Sc<sub>2</sub>RhGa<sub>3</sub> [P6<sub>3</sub>/mmc], (10-10) face, 9.1 Å slab by HSE06 => density of states within about 0.2 eV of the Fermi level 0.406 states/eV per atom
Pt<sub>2</sub>B, (10-11) thin film, roughly 10 Å in thickness, outermost Pt sites occupied by Au by r2SCAN => density of states within about 0.2 eV of the Fermi level 0.272 states/eV per atom